{"formula": "Ag2CaGa4", "sg": "No. 139", "xc": "DFT (r2SCAN)", "formation energy [eV per atom]": -0.14}
{"formula": "KNaCu2TeSe", "sg": "C2/m", "xc": "r2SCAN+D3(BJ)", "formation energy [eV per atom]": -0.69}
{"formula": "Zr6Zn4InSn", "sg": "I4/mmm", "xc": "DFT (r2SCAN)", "formation energy [eV per atom]": -0.34}
{"formula": "MoRh5", "sg": "P-62m", "xc": "hybrid DFT (HSE06)", "formation energy [eV per atom]": -0.20}
{"formula": "Ga2In3Rh", "sg": "No. 71", "xc": "r2SCAN+rVV10", "formation energy [eV per atom]": -0.17}
{"formula": "IrP2RhS2", "sg": "No. 4", "xc": "DFT-PBEsol", "formation energy [eV per atom]": -0.85}
{"formula": "Li5NbO5", "sg": "C2/m", "xc": "vdW-DF-cx", "formation energy [eV per atom]": -2.40}
{"formula": "Hg2LiSe2Te2Tl", "sg": "No. 5", "xc": "MACE-MPA-0 (machine-learned potential)", "formation energy [eV per atom]": -0.38}